First-principles data

Formula; Symmetry; System; Functional; Remark; Result
Ba8AuN2; P-1; P substituting for N, 1 in 6; PBEsol; -; "lattice parameter along the a axis 7.395 Å; unit-cell edge length b 9.147 Å; c 9.131 Å; volumetric strain based on volume per atom -0.009 %"
Cr2Ta2C3; C2/m, #12; (110) surface, 8.6 Å film; HISS; -; D(E) averaged from about 0.2 eV below to about 0.2 eV above E_F 0.313 states/eV per atom
HfAgZn; P-62m; (10-10) surface, 13.4 Å film; HSE06; doubtful: it includes the strain energy of another functional's geometry; surface energy 1.62 J/m^2
Sr2GdO4; Pbam, #55; -; MACE-MPA-0 (machine-learned potential); -; bulk modulus K 87 GPa
BaGaSnH; P3m1; (11-20) surface, 6.8 Å film; HSE06; doubtful: the cells may differ in a second way, such as a distortion that only some of them made, so their differences needn't come from the stated change; calculated minimum vertical band gap 0.777 eV
NiCuAl2; P4/mmm, #123; (110) surface, 8.2 Å film; LDA (VWN); -; calculated bandgap energy 0.00 eV
LiCuIn4AsPS4; Pmn21, #31; -; PET-OMat-S (machine-learned potential); -; "shear modulus (VRH average) 23.34 GPa; VRH Young's modulus 60.55 GPa; maximum zone-centre vibrational frequency of the computational cell 382.5 cm^-1; enthalpy of mixing ΔH_mix from the Pmn21 end members LiCuIn4As2S4 and LiCuIn4P2S4 2.307 meV/atom; Poisson's ratio (Voigt–Reuss–Hill average) 0.297; aggregate compressional wave velocity V_P 4.301 km/s"
Ti2Pt3Pd3; P63/mmc, #194; Pd(Ti)^{0} defect (site 1 of 2), 48-atom cell; PBEsol; -; D(E) averaged from about 0.4 eV below to about 0.4 eV above E_F 0.522 states/eV per atom
Ca2MgAsSb; Cmc21; (100) surface, 6.6 Å film; r2SCAN+D3(BJ); -; conduction band minimum below the vacuum level 3.30 eV
CaIr2SiGe; I4mm; (100) surface, 6.2 Å film; PBEsol; -; calculated bandgap energy 0.00 eV
Tl2Cr2PbO8; R-3m; Ge substituting for Cr, 1 in 4; r2SCAN; -; "lattice parameter along the a axis 5.723 Å; c 22.11 Å; doped-site bond distance d_avg, averaged over the 4 nearest neighbours 1.754 Å; volumetric strain based on volume per atom 0.917 %"
W; Pm-3n, #223; Co(W) defect (14-fold site), 1 in 32; HSE06; -; "D(E) averaged from about 0.4 eV below to about 0.4 eV above E_F 0.296 states/eV per atom; DOS spin polarization near E_F 4.42 %; net spin magnetic moment per cell 2.702 μ_B; maximum spin magnetic moment on a single atom 2.283 μ_B"
VS2; R3m, #160; -; rVV10; -; magnetic moment per atom 0.29 μB per atom
O'3-NaNiO2; C2/m; (100) surface, 7.5 Å film; r2SCAN; -; maximum spin magnetic moment on a single atom 0.858 μ_B
Ag3Al2GaS6; P31m; -; HSE06; -; mean atomic volume 18.5 Å^3/atom
Sc2CrH6; Fm-3m; (111) surface, 11.2 Å film; HISS; doubtful: it includes the strain energy of another functional's geometry; surface energy 1.10 J/m^2